Calculated properties

TaNbSbO7F (Amm2) / LDA (remark: doubtful: the cell and its end members may not have kept one structure) / enthalpy of mixing ΔH_mix from the Cmmm end members Nb2SbO7F and Ta2SbO7F: -0.510 meV per atom